With r²SCAN+U, we obtain for Sr16V12O39 (P1, triclinic) a per-atom electron population of the occupied V(3d) states of 3.0, a VBM-referenced center of mass of the occupied V 3d partial DOS of -3.80 eV, a per-atom electron population of the occupied O(2p) states of 5.1 and a VBM-referenced center of mass of the occupied O 2p partial DOS of -3.86 eV.
With r2SCAN, we obtain for ZrTi2InN (P4/mmm) a per-atom electron population of the occupied Zr(4d) states of 3.1, a zirconium 4d band centre (filled states only, Fermi level at zero) of -2.35 eV, a per-atom electron population of the occupied Ti(3d) states of 2.7, a titanium 3d band centre (filled states only, Fermi level at zero) of -1.95 eV, a per-atom electron population of the occupied In(5s) states of 1.1 and an indium 5s band centre (filled states only, Fermi level at zero) of -6.65 eV.